α-quartz SiO2, hafnium-fluorine pair (Hf_Si–F_O), N↑ − N↓ equivalent to 0 μB at q = +1 and 1 μB at q = 0, higher-lying local minimum at q = 0
functional: HSE06
remark: it has rearranged away from the named sites; one charge is never the lowest (negative U)
ΔQ (+1/0): 10.56 amu^½ Å
maximum ionic displacement between the +1 and 0 charge states: 0.69 Å

4H-SiC [P63mc], Ga on Si's site next to vanadium (V, which isn't a vacancy) on Si's site, on the hexagonal site of Si and the quasi-cubic site of Si, net spin 1 μB at charge -1 and 2 μB at charge -2
functional: DD-r2SCAN
remark: the pair isn't bound at some charges
ΔQ (-1/-2): 0.66 amu^½ Å
maximum ionic displacement between the -1 and -2 charge states: 0.07 Å